r2SCAN+SOC gives Ag8La2SrBa (Immm, No. 71) a calculated band gap of 0.0 eV.

PBEsol predicts that Sc3SiC (Pm-3m, No. 221) has a mean atomic volume of 17 Å3/atom.